Calculated properties

Q: What does r²SCAN give for an isolated Ge solute atom in HfTiN2 (No. 123)?
A: The heat of solution of Ge on N's site is 2.93 eV, the heat of solution of Ge on N's site at saturation is 3.45 eV and the change of volume by one atom of Ge on N's site is 14.0 Å³.

Q: What does r²SCAN give for an isolated Ge solute atom in Ti5TaN6 (No. 12)?
A: The heat of solution of Ge on N's site is 4.64 eV, the heat of solution of Ge on N's site at saturation is 4.92 eV and the change of volume by one atom of Ge on N's site is 13.9 Å³.